Calculated properties

180° ferroelectric domain wall parallel to (010) in the polar orthorhombic (Pca2_1) phase of ZrO$_2$, tetragonal pattern unchanged across the wall, polar layers staggered by half a cell, nonpolar axes a and b strained by 0% and -3%, respectively
functional: r²SCAN+rVV10
remark: not checked against measurements
domain-wall energy: 368.2 mJ/m²
energy barrier for collective wall migration by one step (O remains in its cation tetrahedron): 69.8 mJ/m²
electric field at which the rigid-wall migration barrier vanishes at 0 K, with oxygen staying inside its cation tetrahedron: 3.3 MV/cm
polarization change across the domain wall, O staying in its cation tetrahedron: 120.8 μC/cm²
excess length normal to the domain wall: 13 pm

180° ferroelectric domain wall parallel to (100) in the polar orthorhombic (Pca2_1) phase of HfO$_2$, -1% biaxial strain ⊥ polar axis, tetragonal motif kept, polar layers shifted half a cell
functional: DFT-PBEsol
remark: not checked against measurements
domain-wall energy: 500.8 mJ/m²
energy barrier for collective wall migration by one step (O remains in its cation tetrahedron): 8.2 mJ/m²
polarization change across the domain wall, O staying in its cation tetrahedron: 114.8 μC/cm²

180° domain boundary on (21-30) in wurtzite GaN, stepped IDB* (a kink each 2½ cells), propagating through movement of those kinks, under -4% c-plane biaxial strain
functional: DFT-PBEsol
remark: not checked against measurements
domain-wall energy: 456.2 mJ/m²
Peierls energy barrier for one-step translation of the whole domain wall: 285.7 mJ/m²
domain-to-domain polarization change, ΔP: 303.2 μC/cm²

(110) 180° DW in the tetragonal phase of KNbO$_3$, both lattice directions normal to the polar axis strained by -2%
functional: DFT-r2SCAN
remark: not checked against measurements
domain-wall energy: 35.4 mJ/m²
domain-to-domain polarization change, ΔP: 115.3 μC/cm²

180° domain boundary on (10-10) in wurtzite Al$_{0.500}$Ga$_{0.500}$N, zigzag-type IDB*, one random solid-solution snapshot, N = 216 sites
functional: PBEsol on r²SCAN+rVV10 geometries
remark: not checked against measurements
domain-wall energy: 291 mJ/m²
average Peierls-type barrier for one-step motion of a flat domain wall: 515 mJ/m²

180° domain boundary on (10-10) in wurtzite Ga$_{0.917}$B$_{0.083}$N, zigzag-type IDB*, one random solid-solution snapshot, N = 216 sites
functional: LDA on r²SCAN+rVV10 geometries
remark: not checked against measurements
domain-wall energy: 352 mJ/m²
average Peierls-type barrier for one-step motion of a flat domain wall: 562 mJ/m²

180° ferroelectric domain wall parallel to (010) in the polar orthorhombic (Pca2_1) phase of Hf$_{0.5}$Zr$_{0.5}$O$_2$, with the tetragonal pattern reversed and the polar layers in register, which is locally Pbca, cations ordered in planes that alternate along c
functional: DFT-PBEsol
remark: not checked against measurements
domain-wall energy: -24.1 mJ/m²
energy barrier for collective wall migration by one step (O remains in its cation tetrahedron): 514.7 mJ/m²
polarization change across the domain wall, O staying in its cation tetrahedron: 108.8 μC/cm²

180° ferroelectric domain wall parallel to (100) in the polar orthorhombic (Pca2_1) phase of Hf$_{0.75}$Zr$_{0.25}$O$_2$, with the tetragonal pattern kept and the polar layers in register, cations ordered with one Zr in each 12-atom cell
functional: DFT-PBEsol
remark: not checked against measurements
domain-wall energy: 228.4 mJ/m²
energy barrier for collective wall migration by one step (O remains in its cation tetrahedron): 109.8 mJ/m²
polarization change across the domain wall, O staying in its cation tetrahedron: 108.8 μC/cm²

180° domain boundary on (21-30) in wurtzite ZnSe, stepped IDB* (a kink each 2½ cells), propagating through movement of those kinks, under +3% c-plane biaxial strain
functional: DFT-PBEsol
remark: not checked against measurements
domain-wall energy: 116.7 mJ/m²
Peierls energy barrier for one-step translation of the whole domain wall: 71.7 mJ/m²
domain-to-domain polarization change, ΔP: 110.0 μC/cm²

the 180° domain wall on (31-40) in wurtzite BeO, an IDB* with a kink every 3½ cells, whose step moves those kinks, at +2% biaxial strain across the polar axis
functional: DFT-PBEsol
remark: not checked against measurements
domain-wall energy: 223.3 mJ/m²
Peierls energy barrier for one-step translation of the whole domain wall: 121.0 mJ/m²
domain-to-domain polarization change, ΔP: 235.9 μC/cm²

the 180° domain wall on (11-20) in wurtzite BN, the armchair inversion boundary, at +2% biaxial strain across the polar axis
functional: HSE06 on r²SCAN+rVV10 geometries
remark: not checked against measurements
domain-wall energy: 857.2 mJ/m²
Peierls energy barrier for one-step translation of the whole domain wall: 982.8 mJ/m²

180° domain boundary on (11-20) in wurtzite Al$_{0.667}$Sc$_{0.167}$Ga$_{0.167}$N, (11-20) armchair IDB, one 240-site random-alloy cell
functional: PBEsol on r²SCAN+rVV10 geometries
remark: not checked against measurements
domain-wall energy: 249 mJ/m²
average Peierls-type barrier for one-step motion of a flat domain wall: 229 mJ/m²

the 180° domain wall on (110) in tetragonal BaTiO3, at -3% biaxial strain across the polar axis
functional: r²SCAN+rVV10
remark: not checked against measurements
domain-wall energy: 40.3 mJ/m²
Peierls energy barrier for one-step translation of the whole domain wall: 112.8 mJ/m²
zero-barrier field for rigid domain-wall motion at 0 K: 8.6 MV/cm
domain-to-domain polarization change, ΔP: 107.1 μC/cm²
excess length normal to the domain wall: 1 pm
largest Bloch-like polar displacement in the wall: 0.000 Å

the 180° domain wall on (10-10) in wurtzite Al0.796La0.204N, the zigzag inversion boundary IDB*, one random arrangement of 216 sites
functional: r²SCAN+rVV10
remark: not checked against measurements
domain-wall energy: 150 mJ/m²
average Peierls-type barrier for one-step motion of a flat domain wall: 478 mJ/m²

the 180° domain wall on (21-30) in wurtzite Zn0.750Mg0.250O, an IDB* with a kink every 2½ cells, whose step moves those kinks, one random arrangement of 216 sites
functional: LDA on r²SCAN+rVV10 geometries
remark: not checked against measurements
domain-wall energy: 202 mJ/m²

180° domain boundary on (10-10) in wurtzite Zn$_{0.833}$Be$_{0.167}$O, zigzag-type IDB*, one random solid-solution snapshot, N = 216 sites
functional: HSE06 on r²SCAN+rVV10 geometries
remark: not checked against measurements
domain-wall energy: 142 mJ/m²
average Peierls-type barrier for one-step motion of a flat domain wall: 271 mJ/m²

180° domain boundary on (21-30) in wurtzite ZnO, stepped IDB* (a kink each 2½ cells), propagating through movement of those kinks, under -1% c-plane biaxial strain
functional: HSE06 on r²SCAN+rVV10 geometries
remark: not checked against measurements
domain-wall energy: 172.7 mJ/m²
Peierls energy barrier for one-step translation of the whole domain wall: 98.4 mJ/m²

180° domain boundary on (10-10) in wurtzite Al$_{0.500}$Zn$_{0.250}$Ti$_{0.250}$N, zigzag-type IDB*, one random solid-solution snapshot, N = 216 sites
functional: r²SCAN+rVV10
remark: not checked against measurements
domain-wall energy: 188 mJ/m²
average Peierls-type barrier for one-step motion of a flat domain wall: 308 mJ/m²

(10-10) 180° domain wall in R3c LiNbO$_3$, X-wall, +1% biaxial strain in the basal plane
functional: LDA on r²SCAN+rVV10 geometries
remark: not checked against measurements; the cell's two walls differ
domain-wall energy: 130 mJ/m²
Peierls energy barrier for one-step translation of the whole domain wall: 16.4 mJ/m²

180° domain boundary on (10-10) in wurtzite AlN, IDB* boundary on {10-10}, +3% equibiaxial strain ⊥ c
functional: DFT-PBEsol
remark: not checked against measurements
domain-wall energy: 213.8 mJ/m²
Peierls energy barrier for one-step translation of the whole domain wall: 344.6 mJ/m²
domain-to-domain polarization change, ΔP: 237.9 μC/cm²

180° domain boundary on (11-20) in wurtzite Al$_{0.583}$Sc$_{0.417}$N, (11-20) armchair IDB, one 240-site random-alloy cell
functional: HSE06 on r²SCAN+rVV10 geometries
remark: not checked against measurements
domain-wall energy: 172 mJ/m²
average Peierls-type barrier for one-step motion of a flat domain wall: 136 mJ/m²

180° domain boundary on (10-10) in wurtzite Al$_{0.833}$Zn$_{0.083}$Hf$_{0.083}$N, zigzag-type IDB*, one random solid-solution snapshot, N = 216 sites
functional: r²SCAN on r²SCAN+rVV10 geometries
remark: not checked against measurements
domain-wall energy: 207 mJ/m²
average Peierls-type barrier for one-step motion of a flat domain wall: 364 mJ/m²

180° domain boundary on (10-10) in wurtzite AlP, IDB* boundary on {10-10}, -3% equibiaxial strain ⊥ c
functional: r²SCAN+rVV10
remark: not checked against measurements
domain-wall energy: 256.9 mJ/m²
Peierls energy barrier for one-step translation of the whole domain wall: 540.3 mJ/m²
zero-barrier field for rigid domain-wall motion at 0 K: 40 MV/cm
domain-to-domain polarization change, ΔP: 198.1 μC/cm²

(11-20) 180° domain wall in R3c LiTaO$_3$, Y-wall, c-plane biaxial strain -1%
functional: LDA on r²SCAN+rVV10 geometries
remark: not checked against measurements
domain-wall energy: 70.9 mJ/m²
Peierls energy barrier for one-step translation of the whole domain wall: 34.5 mJ/m²

180° ferroelectric domain wall parallel to (010) in the polar orthorhombic (Pca2_1) phase of Zr$_{0.75}$Hf$_{0.25}$O$_2$, with the tetragonal pattern kept and the polar layers shifted by half a cell, cations ordered with one Hf in each 12-atom cell
functional: HSE06 on r²SCAN+rVV10 geometries
remark: not checked against measurements; the cell's two walls differ
domain-wall energy: 269.7 mJ/m²
energy barrier for collective wall migration by one step (O remains in its cation tetrahedron): 70.3 mJ/m²

180° domain boundary on (21-30) in wurtzite Al$_{0.500}$Sc$_{0.500}$N, IDB* domain wall, kink-to-kink distance 2½ cells, step carried by the kinks already present, one random site decoration over 216 sites
functional: LDA on r²SCAN+rVV10 geometries
remark: not checked against measurements
domain-wall energy: 154 mJ/m²

180° domain boundary on (10-10) in wurtzite Al$_{0.917}$Y$_{0.083}$N, zigzag-type IDB*, one random solid-solution snapshot, N = 216 sites
functional: r²SCAN on r²SCAN+rVV10 geometries
remark: not checked against measurements
domain-wall energy: 176 mJ/m²
average Peierls-type barrier for one-step motion of a flat domain wall: 529 mJ/m²

the 180° domain wall on (11-20) in wurtzite CuBr, the armchair inversion boundary, at +3% biaxial strain across the polar axis
functional: r²SCAN+rVV10
remark: not checked against measurements
domain-wall energy: 17.4 mJ/m²
Peierls energy barrier for one-step translation of the whole domain wall: 46.2 mJ/m²
zero-barrier field for rigid domain-wall motion at 0 K: 20 MV/cm
domain-to-domain polarization change, ΔP: 53.6 μC/cm²

the 180° domain wall on (10-10) in wurtzite MgTe, the zigzag inversion boundary IDB*
functional: r²SCAN+rVV10
remark: not checked against measurements
domain-wall energy: 72.4 mJ/m²
Peierls energy barrier for one-step translation of the whole domain wall: 162.7 mJ/m²
domain-to-domain polarization change, ΔP: 87.7 μC/cm²

180° domain boundary on (10-10) in wurtzite Al$_{0.833}$Y$_{0.083}$B$_{0.083}$N, zigzag-type IDB*, one random solid-solution snapshot, N = 216 sites
functional: HSE06 on r²SCAN+rVV10 geometries
remark: not checked against measurements; the walls aren't all flat
domain-wall energy: 218 mJ/m²
average Peierls-type barrier for one-step motion of a flat domain wall: 542 mJ/m²

180° domain boundary on (11-20) in wurtzite Zn$_{0.833}$Mg$_{0.167}$O, (11-20) armchair IDB, one 240-site random-alloy cell
functional: HSE06 on r²SCAN+rVV10 geometries
remark: not checked against measurements
domain-wall energy: 160 mJ/m²
average Peierls-type barrier for one-step motion of a flat domain wall: 125 mJ/m²

180° domain boundary on (11-20) in wurtzite MgSe, armchair IDB, ε$_{11}$ = ε$_{22}$ = -3% (3 = polar axis)
functional: HSE06 on r²SCAN+rVV10 geometries
remark: not checked against measurements
domain-wall energy: 105.1 mJ/m²
Peierls energy barrier for one-step translation of the whole domain wall: 124.0 mJ/m²